At the HSE06 on r2SCAN geometries level, an H on metal at an O vacancy holding one H (charge -1; with two electrons trapped on metals) in a-In–Ga–Zn–O with cation ratio In:Ga:Zn = 5:1:6 (remark: such values missed their lab check, which had only other elements; a learned potential made the glass; most sites may ionize in a larger cell; some sites aren't minima in HSE06; some sites include a lasting rearrangement of the glass; most sites are probably less stable than at charge +1) shows an average absolute value of C_Q(²H) across 28 sites of 0.062 MHz, an unsigned quadrupolar coupling C_Q of the ²H nucleus, lowest value among 28 sites of 0.037 MHz, a highest absolute value of C_Q(²H) across 28 sites of 0.097 MHz, a 1σ width of the distribution of ²H quadrupolar coupling (C_Q) magnitudes over 28 sites of 0.017 MHz, an average absolute quadrupolar coupling constant C_Q of H-2, 3 sites bonded to 2 In of 0.054 MHz and a magnitude of the ²H quadrupole coupling constant C_Q (e²qQ/h), mean of 3 sites bonded to 1 In and 1 Ga of 0.072 MHz.
At the HSE06 on r2SCAN geometries level, a hydroxyl's H at interstitial H (charge -1; with two electrons trapped on metals) in amorphous In-Ga-Zn oxide (In:Ga:Zn = 1:1:2) (remark: such values missed their lab check, which had only other elements; a learned potential made the glass; most sites may ionize in a larger cell; some sites aren't minima in HSE06; most sites include a lasting rearrangement of the glass; most sites are probably less stable than at charge +1) shows a mean magnitude of the ²H quadrupolar coupling constant C_Q over the 12 sites whose O is bonded to 1 In and 2 Zn of 0.240 MHz and a size of the quadrupole coupling C_Q of ²H, mean over the 4 sites where its O is bonded to 3 Zn of 0.225 MHz.
According to LAK on r2SCAN geometries, an H on metal at an O vacancy holding one H (charge +1) in a-GaZnO (Ga:Zn = 1:5) (remark: such values missed their lab check, which had only other elements; a learned potential made the glass; some sites include a lasting rearrangement of the glass) has an average absolute value of C_Q(²H) across 22 sites of 0.063 MHz, an unsigned quadrupolar coupling C_Q of the ²H nucleus, lowest value among 22 sites of 0.037 MHz, a highest absolute value of C_Q(²H) across 22 sites of 0.096 MHz, a 1σ width of the distribution of ²H quadrupolar coupling (C_Q) magnitudes over 22 sites of 0.016 MHz, a magnitude of the ²H quadrupole coupling constant C_Q (e²qQ/h), mean of 8 sites bonded to 1 Ga and 1 Zn of 0.076 MHz and an average absolute quadrupolar coupling constant C_Q of H-2, 8 sites bonded to 2 Zn of 0.061 MHz.